rhombohedral manganese(II) titanate (MnTiO3) (space group No. 161)
functional: r2SCAN+U, an upper bound
depth of the polar well: 40.1 meV per atom
barrier to reversing the polarisation: 40.1 meV per atom

RbLi2I2Br (space group Imm2)
functional: r2SCAN+rVV10, an upper bound
depth of the polar well: 14.5 meV per atom
barrier to reversing the polarisation: 15.2 meV per atom

Cu2In2SnS5 (space group P1)
functional: r2SCAN+rVV10, an upper bound
depth of the polar well: 12.4 meV per atom
barrier to reversing the polarisation: 79.9 meV per atom